Simulation summary

NaInGeSe₄ (I4̄, #82) was studied in r²SCAN+rVV10, where its hole mass (in the ab plane) equals 1.7 m_e and its hole mass (along c) equals 1.5 m_e.